DFT results

1. amorphous SiO₂/largely crystalline HfO₂ stack with an Li–Ba oxide layer, 75% Li and 25% Ba: DFT (r2SCAN) (remark: a learned potential made the glass) Vth shift -1.077 V, Δt (thickness added to the stack) 1.465 Å, energy per cation with respect to the bulk crystalline oxide -0.984 eV
2. amorphous SiO₂/largely crystalline HfO₂ stack with an Sr–Li oxide layer, 75% Sr and 25% Li: DFT (r2SCAN) (remark: a learned potential made the glass) Vth shift -1.219 V, Δt (thickness added to the stack) 2.085 Å, energy per cation with respect to the bulk crystalline oxide -1.043 eV
3. amorphous SiO₂/largely crystalline HfO₂ stack with an Ca–Sn oxide layer, 50% Ca and 50% Sn: DFT (r2SCAN) (remark: a learned potential made the glass) Vth shift -0.522 V, Δt (thickness added to the stack) 2.400 Å, energy per cation with respect to the bulk crystalline oxide -0.039 eV
4. amorphous SiO2/largely crystalline HfO2 with an oxide layer of 75% Pr and 25% P: DFT (r2SCAN) (remark: a learned potential made the glass) Vth shift -0.484 V, Δt (thickness added to the stack) 3.004 Å, energy per cation with respect to the bulk crystalline oxide -0.746 eV
5. amorphous SiO2/largely crystalline HfO2 with an oxide layer of Y, at 10.9×10¹⁴ cations/cm²: DFT (r2SCAN) (remark: a learned potential made the glass; this method failed its lab check) Vth shift -0.667 V, Δt (thickness added to the stack) 3.839 Å, energy per cation with respect to the bulk crystalline oxide -0.014 eV
6. amorphous SiO2/largely crystalline HfO2 with an oxide layer of In, at 10.9×10¹⁴ cations/cm²: DFT (r2SCAN) (remark: a learned potential made the glass; this method failed its lab check) Vth shift -0.212 V, Δt (thickness added to the stack) 3.571 Å, energy per cation with respect to the bulk crystalline oxide 0.315 eV
7. amorphous SiO2/largely crystalline HfO2 with an oxide layer of 75% P and 25% Nd: DFT (r2SCAN) (remark: a learned potential made the glass) Vth shift -0.706 V, Δt (thickness added to the stack) 3.592 Å, energy per cation with respect to the bulk crystalline oxide -0.820 eV
8. amorphous SiO₂/largely crystalline HfO₂ stack with an Ho–Ge oxide layer, 75% Ho and 25% Ge: DFT (r2SCAN) (remark: a learned potential made the glass) Vth shift -0.332 V, Δt (thickness added to the stack) 2.539 Å, energy per cation with respect to the bulk crystalline oxide 0.047 eV
9. amorphous SiO2/largely crystalline HfO2 with an oxide layer of Ce, at 10.9×10¹⁴ cations/cm²: DFT (r2SCAN) (remark: a learned potential made the glass; this method failed its lab check) Vth shift -0.742 V, Δt (thickness added to the stack) 4.486 Å, energy per cation with respect to the bulk crystalline oxide 0.563 eV
10. amorphous-SiO₂/mostly crystalline HfO₂ interface with an oxide layer of Nb and Tm in a 50:50 ratio at a dose of 10.9×10¹⁴ cations per cm²: DFT (r2SCAN) (remark: a learned potential made the glass; this method failed its lab check) Vth shift -0.107 V, Δt (thickness added to the stack) 4.381 Å, energy per cation with respect to the bulk crystalline oxide 0.054 eV
11. amorphous SiO2/largely crystalline HfO2 with an oxide layer of Tl, at 3.6×10¹⁴ cations/cm²: DFT (r2SCAN) (remark: a learned potential made the glass; this method failed its lab check) Vth shift -0.675 V, Δt (thickness added to the stack) 1.381 Å, energy per cation with respect to the bulk crystalline oxide -0.894 eV
12. amorphous SiO2/largely crystalline HfO2 with an oxide layer of 50% Sc and 50% Zr: DFT (r2SCAN) (remark: a learned potential made the glass) Vth shift -0.010 V, Δt (thickness added to the stack) 2.404 Å, energy per cation with respect to the bulk crystalline oxide 0.339 eV